formula & space group & system & method & remark & result \\
\hline
Hf & P63/mmc & H trapped at a vacancy, H next to 3 Hf & r²SCAN & rough, from a coarse k-mesh & defect relaxation volume -5.8 Å^3 \\
CaBe2Ge2 & P4/nmm & r2SCAN structure & r²SCAN & - & ballistic-limit conductance per cross-sectional area, current crossing the (001) plane 0.110 ×10¹⁵ S/m²; ballistic-limit conductance per cross-sectional area, current crossing the (100) plane 0.462 ×10¹⁵ S/m²; ballistic-limit conductance per cross-sectional area, current crossing the (110) plane 0.411 ×10¹⁵ S/m²; ballistic-limit conductance per cross-sectional area, current crossing the (101) plane 0.429 ×10¹⁵ S/m²; ballistic-limit conductance per cross-sectional area, current crossing the (111) plane 0.397 ×10¹⁵ S/m² \\
amorphous indium zinc oxide with an atomic In:Zn ratio of 1:2 & - & O atom (bonded to 2 In and 2 Zn; 2.60 Å from the defect) at an O vacancy (charge +2; the missing O was bonded to 4 In; nearest metals In at 2.1 Å, In at 2.2 Å, In at 2.4 Å, In at 2.8 Å and Zn at 3.0 Å) & r²SCAN & such values missed their lab check; a learned potential made the glass; includes a lasting rearrangement of the glass & ¹⁷O quadrupole coupling C_Q (eQV_zz/h) -3.51 MHz; η$_Q$ 0.63 \\
an As dangling bond (backed by two Ga) near the interface of Al2O3 on As-terminated GaAs(001) & - & 0.7 Å into the GaAs from interface 1, the upper As-terminated (001) face of GaAs against Al2O3, total charge +1, reaction: As-H + H in a bond of the channel → bare As + H2 & r²SCAN & one path at one site in one model; the bonds that change differ from those named; an end point may not be fully relaxed; a higher saddle may be missing; more than one step, with one saddle converged; the path dips below its start; the reactants have a lower arrangement; only H's modes are counted, with one too many at the saddle; not checked against measurements & ΔE$_{ZPE}$‡ (forward, H) -0.008 eV; ZPE(TS) − ZPE(initial state), D isotope -0.005 eV; ΔE$_{ZPE}$,rev (H) 0.013 eV; ΔZPE of the reverse barrier with deuterium 0.009 eV; ZPE correction to the reaction energy (H) -0.021 eV; zero-point vibrational energy (ZPVE) correction to the energy of reaction, deuterium case -0.015 eV \\
wurtzite AlN with In on 8.33% of the cation sites, with the dopants filling adjacent basal planes in turn & - & stress-free, Al44In4N48 cell, single domain & r²SCAN & not checked against measurements & piezoelectric stress coefficient e$_{33}$ 1.37 C/m²; piezoelectric stress coefficient e$_{31}$ -0.57 C/m²; piezoelectric stress coefficient e$_{15}$ -0.33 C/m²; clamped-film piezoelectric coefficient e$_{31}$,f -0.95 C/m² \\
reaction Ru(cymene)(chd)* → Ru(cyclo[C(CH(CH3)2)CHCHC(CH2)CHCH])(chd)* + H* on Ru(0001) precovered with 0.6 cymene per nm² & - & 1.59 nm² cell, chd: 1,3-cyclohexadiene, cymene: p-cymene & harmonic transition-state theory on r2SCAN+rVV10//rev-vdW-DF2 & the same calculation in rev-vdW-DF2 missed its lab check on clean surfaces' barriers; any barrier to entering the layer is left out; may be too fast, as any rise to the separated fragments isn't counted & log10 of the reactive sticking coefficient at 300 °C, neglecting site blocking by the layer 0.0 \\
single gas-phase pair of neutral Be and Ti atoms & - & lowest-energy state found, with respect to the isolated atoms & scalar-relativistic r2SCAN & not checked against measurements; r2SCAN's free Ti atom has a configuration that isn't the lowest in CCSD(T) & interaction energy at a separation of 1.2 Å 8.198 eV; interaction energy at a separation of 1.3 Å 5.763 eV; interaction energy at a separation of 1.4 Å 4.173 eV; interaction energy at a separation of 1.5 Å 3.030 eV; interaction energy at a separation of 1.6 Å 1.845 eV; interaction energy at a separation of 1.8 Å 0.369 eV \\
the gas-phase dissociation RhCp(PF3)⁻ → Rh(PF3)⁻ + Cp & - & - & ωB97M-V//ωB97X-D3(BJ) & not checked against measurements & dissociation energy at 0 K 3.42 eV \\